Calculated properties

C on As's site with added H near the interface of Al2O3 on As-terminated In0.5Ga0.5As(001) (3.8 Å into the In0.5Ga0.5As from interface 1, the upper As-terminated (001) face of In0.5Ga0.5As against Al2O3) was studied in HSE06 (remark: one site in one model; not checked against measurements), where its binding energy of H relative to a free H atom (positive if bound), charge state -1 before and after binding equals 2.28 eV, its H binding energy Eb (free-atom reference, EF at the In0.5Ga0.5As VBM, positive = bound) equals 3.40 eV, its binding energy relative to an isolated H atom with the Fermi level at midgap of In0.5Ga0.5As (positive = bound) equals 3.14 eV and its energy gain on capture of a neutral H atom from vacuum (Fermi level at the In0.5Ga0.5As conduction-band minimum, positive if exothermic) equals 2.88 eV.
Within r2SCAN on PBEsol geometries, randomly distributed substitutional In on Al sites in CuAl2 in I4/mcm (Al-site fraction 9%, overall site fraction 6.2/100) is found to have a rough proportion of the projected density of states (PDOS) at the Fermi energy due to copper of 49 %, a rough proportion of the projected density of states (PDOS) at the Fermi energy due to aluminum of 37 % and a rough proportion of the projected density of states (PDOS) at the Fermi energy due to indium of 14 %.